Calculated properties

Within r²SCAN with a full core hole, an O atom (neighbours Ga at 1.82 Å (which has 4 O), Ga at 1.87 Å (4 O), Zn at 2.26 Å (5 O)) in amorphous Ga-Zn oxide (Ga:Zn = 5:1) (defect-free, quenched sample 4, rearranged to a lower form, 1 eV broadening, energy scale calibrated to ZnO's measured peak) (remark: such values missed their lab check; a learned potential made the glass) is found to have an O K-edge absorption onset at a cross section of 0.25 Mb of 532.30 eV, an absorption-weighted mean photon energy ⟨E⟩ at the O K edge from 528 to 548 eV of 538.40 eV, a position of the 1st of 3 absorption peaks at the O K edge of 534.6 eV, an O K-edge NEXAFS peak energy (2nd peak out of 3) of 537.4 eV and an energy position of peak 3 of 3 in the O K-edge absorption spectrum of 546.3 eV.
Within r²SCAN with a full core hole, an O atom (neighbours Zn at 1.93 Å (which has 4 O), Zn at 1.96 Å (4 O), Zn at 1.99 Å (5 O), Zn at 2.10 Å (5 O)) in Ga-Zn-O in the amorphous phase (Ga:Zn at. ratio 1:5) (defect-free, quenched sample 3, 1 eV broadening, energy scale calibrated to ZnO's measured peak) (remark: such values missed their lab check; a learned potential made the glass) is found to have an O K-edge absorption onset at a cross section of 0.25 Mb of 531.98 eV, an absorption-weighted mean photon energy ⟨E⟩ at the O K edge from 528 to 548 eV of 538.72 eV, a position of the 1st of 3 absorption peaks at the O K edge of 534.8 eV, an O K-edge NEXAFS peak energy (2nd peak out of 3) of 537.9 eV and an energy position of peak 3 of 3 in the O K-edge absorption spectrum of 546.8 eV.
An O atom (neighbours Ga at 1.84 Å (which has 4 O), Ga at 1.88 Å (4 O), Ga at 1.96 Å (5 O)) in Ga-Zn-O in the amorphous phase (Ga:Zn at. ratio 1:2) (defect-free, quenched sample 5, 1 eV broadening, energy scale calibrated to ZnO's measured peak) was studied in LAK with a full core hole on r²SCAN geometries (remark: such values missed their lab check; a learned potential made the glass), where its O K-edge absorption onset at a cross section of 0.25 Mb equals 533.13 eV, its absorption-weighted mean photon energy ⟨E⟩ at the O K edge from 528 to 548 eV equals 538.90 eV, its position of the 1st of 2 absorption peaks at the O K edge equals 535.0 eV and its O K-edge NEXAFS peak energy (2nd peak out of 2) equals 537.6 eV.
Within r²SCAN with half a core hole, an O atom (neighbours Ga at 1.87 Å (which has 5 O), In at 2.09 Å (5 O), In at 2.12 Å (5 O); 2.28 Å from the defect) at an O vacancy (charge +2; the missing O was bonded to 2 In and 2 Ga; nearest metals Ga at 2.0 Å, Ga at 2.1 Å, In at 2.4 Å, In at 2.5 Å and Ga at 3.2 Å) in In-Ga-O in the amorphous phase (In:Ga at. ratio 1:1) (1 eV broadening, energy scale calibrated to ZnO's measured peak) (remark: such values missed their lab check; a learned potential made the glass) is found to have an O K-edge absorption onset at a cross section of 0.25 Mb of 531.63 eV, an absorption-weighted mean photon energy ⟨E⟩ at the O K edge from 528 to 548 eV of 538.53 eV, a position of the 1st of 3 absorption peaks at the O K edge of 533.8 eV, an O K-edge NEXAFS peak energy (2nd peak out of 3) of 536.7 eV and an energy position of peak 3 of 3 in the O K-edge absorption spectrum of 539.5 eV.
An O atom (neighbours Zn at 1.93 Å (which has 4 O), Zn at 1.95 Å (5 O), In at 2.05 Å (5 O)) in amorphous mixed oxide of indium, gallium and zinc in the atomic proportions 2:1:3 (defect-free, quenched sample 4, 1 eV broadening, energy scale calibrated to ZnO's measured peak) was studied in r²SCAN with a full core hole (remark: such values missed their lab check; a learned potential made the glass), where its O K-edge absorption onset at a cross section of 0.25 Mb equals 531.52 eV, its absorption-weighted mean photon energy ⟨E⟩ at the O K edge from 528 to 548 eV equals 538.25 eV, its position of the 1st of 3 absorption peaks at the O K edge equals 534.6 eV, its O K-edge NEXAFS peak energy (2nd peak out of 3) equals 536.8 eV and its energy position of peak 3 of 3 in the O K-edge absorption spectrum equals 540.0 eV.
Within LAK with a full core hole on r²SCAN geometries, an O atom (of a hydroxyl; neighbours Zn at 1.97 Å (which has 4 O), Zn at 2.06 Å (4 O), Ga at 2.10 Å (5 O); H at 0.984 Å; 0.98 Å from the defect) at interstitial H (charge +1; as a hydroxyl; nearest metals Zn at 2.3 Å, Zn at 2.5 Å, Ga at 2.7 Å, Ga at 3.0 Å and In at 3.0 Å) in a-InGaZnO4 (cooling rate 270 K/ps) (1 eV broadening, energy scale calibrated to ZnO's measured peak) (remark: such values missed their lab check; a learned potential made the glass) is found to have an O K-edge absorption onset at a cross section of 0.25 Mb of 533.87 eV, an absorption-weighted mean photon energy ⟨E⟩ at the O K edge from 528 to 548 eV of 539.52 eV, a position of the 1st of 2 absorption peaks at the O K edge of 536.4 eV and an O K-edge NEXAFS peak energy (2nd peak out of 2) of 539.0 eV.
An O atom (neighbours Zn at 1.96 Å (which has 4 O), Zn at 1.98 Å (4 O), In at 2.14 Å (5 O), In at 2.46 Å (5 O); 3.73 Å from the defect) at an O vacancy (charge +2; the missing O was bonded to 5 Zn; nearest metals Zn at 2.0 Å, Zn at 2.1 Å, Zn at 2.1 Å, Zn at 2.5 Å and Zn at 2.5 Å) in In-Zn-O in the amorphous phase (In:Zn at. ratio 1:2) (1 eV broadening, energy scale calibrated to ZnO's measured peak) was studied in r²SCAN with a full core hole (remark: such values missed their lab check; a learned potential made the glass; includes a lasting rearrangement of the glass), where its O K-edge absorption onset at a cross section of 0.25 Mb equals 531.50 eV, its absorption-weighted mean photon energy ⟨E⟩ at the O K edge from 528 to 548 eV equals 538.10 eV, its position of the 1st of 2 absorption peaks at the O K edge equals 532.9 eV and its O K-edge NEXAFS peak energy (2nd peak out of 2) equals 538.0 eV.
An O atom (neighbours Ga at 1.98 Å (which has 5 O), Zn at 2.04 Å (4 O), In at 2.11 Å (5 O), Ga at 2.21 Å (5 O)) in amorphous mixed oxide of indium, gallium and zinc in the atomic proportions 2:3:1 (defect-free, quenched sample 7, rearranged to a lower form, 1 eV broadening, energy scale calibrated to ZnO's measured peak) was studied in r²SCAN with half a core hole (remark: such values missed their lab check; a learned potential made the glass), where its O K-edge absorption onset at a cross section of 0.25 Mb equals 531.66 eV, its absorption-weighted mean photon energy ⟨E⟩ at the O K edge from 528 to 548 eV equals 538.91 eV, its position of the 1st of 3 absorption peaks at the O K edge equals 534.1 eV, its O K-edge NEXAFS peak energy (2nd peak out of 3) equals 537.5 eV and its energy position of peak 3 of 3 in the O K-edge absorption spectrum equals 539.7 eV.